According to optB88-vdW//rev-vdW-DF2, MoHCp2 adsorbed on Mo(110) (remark: the same calculation in rev-vdW-DF2 missed its lab check) has a formation energy referenced to solid Mo and gas-phase CH4 and H2 of 7.85 eV.

At the transition-state theory on r²SCAN+rVV10 level, HfCl4 adsorbed on a full inhibitor layer of acetic acid (bound by AcOH → C2H3O2* + ½ H2; 6.7 per nm²) on bare Cu(111) (1.48 nm² cell, gas at 10 Pa) (remark: not checked against measurements; the inhibitors move aside, over an unknown barrier; with estimated vibrations) shows a log10 of the equilibrium fractional coverage by the intact molecule at 250 °C, ignoring reactions of -2.8.

At the rev-vdW-DF2 level, surface-bound PF3 on the mixed Ru/Si-terminated (110) plane of RuSi with the CsCl crystal structure (A = 0.97 nm²) shows a work function for an areal density of 1.0 adsorbates per nm² of 5.25 eV, an adsorbate Bader charge, averaged over the adlayer, at 1.0 adsorbates/nm² of -0.03 e, a work function for an areal density of 2.1 adsorbates per nm² of 5.31 eV, an adsorbate Bader charge, averaged over the adlayer, at 2.1 adsorbates/nm² of -0.02 e, a work function for an areal density of 3.1 adsorbates per nm² of 5.30 eV and an adsorbate Bader charge, averaged over the adlayer, at 3.1 adsorbates/nm² of -0.01 e.

At the PBEsol on HSE06 geometries level, Ti_i in hexagonal GaN (charge +2, spin 1, about C3v symmetry, nucleus: N with 4 Ga at 1.91 to 1.95 Å, 4.14 Å from the atom with the most spin, mean of 3 alike) shows an isotropic hyperfine parameter A_iso of ¹⁴N of 2.36 MHz, a ¹⁴N dipolar HFCC A_dip (A∥ = A_iso + 2A_dip) of 0.15 MHz, a ¹⁴N quadrupole coupling constant e²qQ/h of 0.29 MHz and a N↑ − N↓ in the atom's Voronoi cell of 0.007 electrons.

At the transition-state theory on rev-vdW-DF2//r²SCAN+rVV10 level, the reaction O-H* + Ta(NMe2)5 → O-Ta(NMe2)4* + HNMe2 (Ta(NMe2)5 = pentakis(dimethylamido)tantalum) at a full inhibitor layer of acetic acid (bound by AcOH + OH* → C2H3O2* + H2O; 3.4 per nm²) on a-SiO2 (4.1 OH/nm²) (cell footprint 1.45 nm², gas pressure set to 10 Pa) (remark: not checked against measurements; one patch of a glass that a learned potential made; the slab has a lower form; with estimated vibrations) shows an Arrhenius activation energy for reaction from the adsorbed state (250 °C) of 1.54 eV, a log k (base 10, k in s⁻¹) for the surface reaction from the adsorbed state at 250 °C of -1.8 and a base-10 logarithm of the reactive sticking coefficient, 250 °C of -19.7.

At the optB88-vdW//rev-vdW-DF2 level, the reaction SiH4* → SiH3* + H* on Rh(111) precovered with 9.9 Si per nm² (1.01 nm² cell) (remark: not checked against measurements) shows a reaction energy with each species adsorbed separately of -0.96 eV.

At the ωB97X-D3(BJ) level, the encounter complex for gas-phase conversion of MoO2I2 and AlH(CH3)2 into MoH(O)2I and Al(CH3)2I by ligand exchange (total electron spin 0) shows a Mo-I bond length (bond that breaks during the reaction) of 2.57 angstrom, a Mo-I MBO (bond broken on reaction) of 1.22, an Al-H bond length (bond that breaks during the reaction) of 1.70 angstrom, an Al-H MBO (bond broken on reaction) of 0.49, a Mo-H internuclear distance for the bond formed in going from reactants to products of 2.04 angstrom and a MBO(Mo–H) for the bond formed during the reaction of 0.41.

At the r2SCAN level, a Ga atom (bonded to 4 O at 1.82 to 1.85 Å) in InGaZnO4 in the amorphous phase (quenched structure 2, no defects) (remark: such values missed their lab check; a learned potential made the glass; the sign means little, as η is near 1) shows a ⁷¹Ga C_Q of 11.3 MHz and a quadrupolar asymmetry parameter ηQ of 0.94.

At the r²SCAN+rVV10 level, cation-codoped polar orthorhombic Hf0.5Zr0.5O2 containing Y (6.25% of cation sites) and Ta (6.25% of cation sites) ((001) film, +2% epitaxial strain, one Hf14Zr14Y2Ta2O64 SQS supercell) shows an effective coordination number around Y of 6.7, a mean Y bond length of 2.279 angstrom, an effective coordination number around Hf of 6.5, a mean Hf bond length of 2.140 angstrom, an effective coordination number around Zr of 6.6 and a mean Zr bond length of 2.158 angstrom.

At the rev-vdW-DF2 level, CH3CCHC adsorbed on Sc/Si-terminated ScSi(010) (axes c < a < b) shows a shortest adsorbate-to-substrate C–Si bond distance of 1.90 angstrom, a shortest adsorbate-to-substrate C–Sc bond distance of 2.31 angstrom, a maximum C-C bond length within the adsorbate of 1.52 angstrom and a d_C–H of the adsorbed species of 1.11 angstrom.

According to ωB97X-D3(BJ), an intermediate of the gas-phase oxidative addition Mo(CH2CHCH2)Cp(CO) + Si2H6 → Mo(CH2CHCH2)(SiH3)2Cp(CO) (singlet, with both the old and the new bonds) has a length of the silicon–silicon bond that breaks during the reaction of 2.79 angstrom, a Mayer bond index of the scissile Si–Si bond of 0.21, a r(Mo–Si) for the shorter of the bonds formed in the reaction of 2.53 angstrom, a MBO of the shorter Mo–Si bond formed by the reaction of 0.78, a Mo–Si distance for the longer bond formed in the reaction of 2.55 angstrom and a bond order from Mayer analysis of the longer Mo–Si bond formed on going from reactants to products of 0.76.

According to r²SCAN+rVV10, (111)-oriented polar orthorhombic Hf0.5Zr0.5O2 (space group Pca2_1) between short-circuited (0001)-oriented ruthenium electrodes (6 cation planes thick, ordered alloy, hcp Ru strained to fit the film, abrupt single-domain model, polarization counted from cubic fluorite, with 1/2 N added for each outermost cation at its top interface) (remark: not checked against measurements) has a difference in average electron barrier height of the two interfaces (polarization up minus down) of -0.06 eV, an energy asymmetry between the polar states, E(Pup) − E(P_down) of -0.47 J/m^2 and a top-contact voltage for zero energy difference between opposite polarizations, to linear order of 0.69 V.

According to LAK on r²SCAN geometries, an In atom (with a share of the trapped electrons; neighbours O at 2.09, 2.26 and 2.32 Å; nearest metal Zn at 2.60 Å; 3.84 Å from the defect) at interstitial H (charge -1; as a hydroxyl; nearest metals Ga at 2.4 Å, Zn at 2.5 Å, In at 2.6 Å, Zn at 2.7 Å and Ga at 3.1 Å) in amorphous In-Ga-Zn oxide (In:Ga:Zn = 2:1:1) (remark: such values missed their lab check, which had only other elements; a learned potential made the glass; metals trap two of the electrons, and in HSE06 such forms are almost never as stable as charge +1; includes a lasting rearrangement of the glass) has a quadrupole coupling constant C_Q of ¹¹⁵In of -446 MHz and a quadrupolar asymmetry parameter ηQ of 0.16.

According to r²SCAN+rVV10, the reaction Si3H8(g) → SiH(SiH3)2* + H* (dissociative adsorption) at neighbouring atoms of two dimers in one row (bare Si and bare Si) on otherwise H-covered Si(001)-2×1 (2.36 nm² cell) (remark: the saddle may be that of another motion) has a d(Si–Si) at the TS (bond formed) of 3.37 angstrom, a R(H-Si) in the transition-state geometry, new bond of 1.74 angstrom, a d(Si–H) at the TS (bond cleaved) of 1.64 angstrom and a νi(TS), lower bound of 37 cm⁻¹.

At the r²SCAN-D4/SMD//B3LYP-D4 level, the cleavage of the Si–O bond by aqueous H2PO4⁻ in the Si(OSiH3)3-OH cluster model of SiO2 (plus 3 explicit H2O, etchant conc. 1 M, proceeding associatively) (remark: this method missed its lab check) shows a G(reactant complex) − G(separated reactants) at 25 °C of 7.1 kJ mol⁻¹, a ΔG‡(TS1) vs. separated reactants (Si–O formation, 25 °C) of 46.6 kJ mol⁻¹, a Gibbs free energy of the intermediate (adduct) relative to the separated reactants at 25 °C of 32.3 kJ mol⁻¹, a Gibbs free energy of TS2 (Si–O bond cleavage with H transfer) relative to the separated reactants at 25 °C of 43.0 kJ mol⁻¹ and a ΔG(separated reactants → product complex) at 25 °C of 9.6 kJ mol⁻¹.

According to scalar-relativistic r²SCAN, a free pair of neutral palladium and thallium atoms (lowest electronic state found, interaction energy divided by the bare nuclear Coulomb repulsion) (remark: not checked against measurements; lacks spin-orbit coupling, which matters here) has a screening function at r = 1.1 Å of 0.00408, a screening function at r = 1.2 Å of 0.00290, a screening function at r = 1.3 Å of 0.00206, a screening function at r = 1.4 Å of 0.00144, a screening function at r = 1.5 Å of 0.000976 and a screening function at r = 1.6 Å of 0.000641.

According to rev-vdW-DF2, Mn on Mo's site beside a vacancy of Se in free-standing monolayer 2H-MoSe2 (remark: its spin or shape changed in this method; such values missed their lab check) has a double acceptor level (-/2-) above Ev of 2.17 eV, a double acceptor level (-/2-) below Ec of -0.67 eV and a vacuum-referenced (-1/-2) charge transition level of -3.37 eV.

According to r²SCAN + a Boltzmann size-effect model, Hf2Si (space group I4/mcm, No. 140) (J ⟂ [001] within the (100) surface plane, single crystal, Fuchs-Sondheimer-type diffuse surfaces with p = 0) (remark: not checked against measurements; its bulk resistivity comes from a calculation that missed its lab check) has a square-wire resistivity at 295 K and 5 nm linewidth of 101 μΩ·cm, a square-wire resistivity at 295 K and 10 nm linewidth of 67.5 μΩ·cm and a square-wire resistivity at 295 K and 20 nm linewidth of 50.1 μΩ·cm.

According to r²SCAN+rVV10, a freestanding Hf0.5Zr0.5O2 membrane with (011) faces and 10 cation layers, derived from the monoclinic P21/c polymorph (Hf and Zr alternating from plane to plane, clean and uncapped) (remark: not checked against measurements) has a mean bond distance from surface O to its 2 nearest-neighbor cations of 1.98 angstrom, a mean Bader charge qB of μ_2-O at the surface of -1.21 e, a mean bond distance from surface O to its 3 nearest-neighbor cations of 2.12 angstrom and a mean Bader charge qB of μ_3-O at the surface of -1.32 e.

At the HSE06 on r²SCAN geometries level, an O atom (bonded to 3 Ga; 3.11 Å from the defect) at interstitial H (charge -1; as a hydroxyl; nearest metals Ga at 2.4 Å, Ga at 2.4 Å, Ga at 2.8 Å, Ga at 3.0 Å and Ga at 3.3 Å) in Ga2O3 in the amorphous phase (remark: such values missed their lab check; a learned potential made the glass; metals trap two of the electrons, and in HSE06 such forms are almost never as stable as charge +1; includes a lasting rearrangement of the glass) shows an electric quadrupole coupling constant C_Q of the O-17 nucleus of 5.22 MHz.

According to ωB97M-V//ωB97X-D3(BJ), the gas-phase dissociative ionization e⁻ + ScMe2(OH) → ScMe2⁺ + OH + 2 e⁻ (remark: not checked against measurements) has a 0 K thermochemical threshold energy of 11.52 eV.

According to r²SCAN on r²SCAN+rVV10 geometries, an N atom (bonded to 2 C and Sn; accepting an H bond from O) of intact adsorbed Sn(NMe2)4 on a-HfO2 (6.7 OH/nm²) (surface coverage 0.84 nm⁻²) (remark: one small patch, and a learned potential made the glass; at best metastable, as a reacted form is lower; a bond of the surface opens) has a ground-state q_Bader(N) of -1.25 e, a final-state Bader charge of N, including the core-hole charge of -1.19 e and a gain in QTAIM electron population of the adsorbate due to the core hole (exaggerates the charge transfer) of 0.16.

At the r2SCAN level, the (P_Si + N_i) complex in 4H-SiC (4H, q = 0, Si site (4 × C at 1.89–1.90 Å)) shows a Bader charge of one C atom 1.9 Å from the defect center of -2.46 e, a Bader charge of one C atom 2.0 Å from the defect center of -1.61 e, a C Bader charge averaged over 2 atoms located 2.2 Å from the center of the defect of -2.54 e, a Bader charge of one Si atom 2.3 Å from the defect center of 2.73 e, a Si Bader charge averaged over 2 atoms located 2.9 Å from the center of the defect of 2.76 e and a Si Bader charge averaged over 3 atoms located 3.1 Å from the center of the defect of 2.72 e.

At the PBEsol level, Y5Si3C (space group P63/mcm, No. 193) (geometry optimized at the r²SCAN level) shows a specific Sharvin conductance, (0001) plane of 0.420 ×10¹⁵ S/m², a specific Sharvin conductance, (10-10) plane of 0.173 ×10¹⁵ S/m², a specific Sharvin conductance, (11-20) plane of 0.172 ×10¹⁵ S/m² and a specific Sharvin conductance, (10-11) plane of 0.344 ×10¹⁵ S/m².

At the DD-PBE0 level, chlorine incorporated in place of oxygen in an amorphous In-Ga-O network (In-to-Ga ratio of 1 to 2) (remark: a learned potential made the glass; not checked against measurements; some of its traps are shallow in r2SCAN, and may ionise in a larger cell) shows a spread (1σ) of the +1/-1 defect transition level over sites of 0.23 eV.

At the r²SCAN+rVV10 level, tetragonal (P42/nmc) Hf0.5Zr0.5O2 with La on 12.5% of the cation sites and Nb on 12.5% of the cation sites (stress-free, one quasi-random Hf12Zr12La4Nb4O64 cell) (remark: not checked against measurements; the tetragonal cell is distorted, and is tetragonal only on average) shows a polycrystalline bulk modulus in the Hill approximation of 189 GPa and an isotropic aggregate shear modulus, (GV + GR)/2 of 52 GPa.

At the ωB97M-V/SMD//B3LYP-D4 level, the fourth intermediate in the aqueous oxidation of the Si-H bond of SiHF2-H by HO2⁻ (3 further explicit waters, etchant at 1 mol/L, multistep oxidation; at this point: adduct) shows a Wiberg bond index (WBI) for the Si-H bond to the departing group of 0.83, an IAO net charge q(Si) of the central atom of 1.45 e, a charge of the departing H atom in the intrinsic atomic orbital basis of -0.24 e and a new-bond Si–O Wiberg index of 0.53.

At the rev-vdW-DF2 with spin-orbit coupling level, a stack of α-In2Se3-type Ga2Se3 (fourfold side down), α-In2Se3-type Ga2Se3 (fourfold side down) and α-In2Se3-type Ga2Se3 (fourfold side up) (bottom to top) in AbBcA BaAcB AcBbA stacking (sites lettered from the bottom, anions in capitals) (remark: not checked against measurements; rough, as the gap is nearly or fully closed) shows a fraction of the CBM state localized on layer 2 from the bottom of 12 % and a fraction of the CBM state localized on layer 3 from the bottom of 3 %.

According to r²SCAN+rVV10//rev-vdW-DF2, HMe-amd adsorbed on Al-terminated θ-CuAl2(001) (HMe-amd: N,N'-dimethylacetamidine) (remark: the same calculation in rev-vdW-DF2 missed its lab check on binding energies) has a Gibbs adsorption energy within the harmonic approximation at 200 °C and 10 Pa of -0.75 eV, a Gibbs adsorption energy within the harmonic approximation at 300 °C and 10 Pa of -0.43 eV and a Gibbs adsorption energy within the harmonic approximation at 400 °C and 10 Pa of -0.11 eV.

According to PBEsol, perovskite SrTiO3 with 1 Ti vacancy and 2 O vacancies in 8 formula units (lowest arrangement found, stress-free, space group P1, pseudocubic axes a ≤ b ≤ c) (remark: not checked against measurements) has an a-axis length of 3.860 angstrom, a cell parameter along the b axis of 3.862 angstrom, a cell length c of 3.944 angstrom, a Vf.u. of 58.80 Å3, a mean octahedron–anion–octahedron bond angle of 167.3 ° and a max. cell-angle deviation from 90° of 0.5 °.

According to PBE0-D3(BJ)/SMD//B3LYP-D4, the aqueous cleavage of the Si-N bond of SiCl(OH)2-NHSiH3 (a cluster model of nitride with leftover Cl) by water (helped by H3PO4) (3 further explicit waters, etchant at 1 mol/L, associative path) (remark: this method missed its lab check; the change with temperature is unreliable; ωB97M-V's Si-N barriers are far below those from measured etch rates) has a log10 of the reaction rate per bond in 1/s from the Eyring equation at 80 °C with 1 M etchant of 4.4 and a log10 of the reaction rate per bond in 1/s from the Eyring equation at 160 °C with 1 M etchant of 4.0.

According to rev-vdW-DF2, N2 surface species on an MoSi2(112) slab (tetragonal, Si-terminated) (remark: this method missed its lab check on binding energies) has a Gibbs adsorption energy within the harmonic approximation at 200 °C and 10 Pa of 0.75 eV, a Gibbs adsorption energy within the harmonic approximation at 300 °C and 10 Pa of 0.92 eV and a Gibbs adsorption energy within the harmonic approximation at 400 °C and 10 Pa of 1.08 eV.